Simulation summary

Within rev-vdW-DF2, the reaction Al(C2H5)Br* → AlBr* + C2H5* on Al/Sc-terminated Al3Sc(111) is found to have a Al-C distance in the transition state (breaking bond) of 2.58 Å, a magnitude of the transition state's imaginary frequency (rigid slab) of 131 cm-1, a net Bader charge on the adsorbate in the transition state of -1.05 e and a zero-point correction to the forward barrier of -0.04 eV.
Al(CH3)2(ads) → Al(CH3)(ads) + CH3(ads) on Ru(10-11) was studied in rev-vdW-DF2, where its Al-C distance in the transition state (breaking bond) equals 2.49 Å, its magnitude of the transition state's imaginary frequency (rigid slab) equals 76 cm-1, its net Bader charge on the adsorbate in the transition state equals 0.82 e and its zero-point correction to the forward barrier equals -0.01 eV.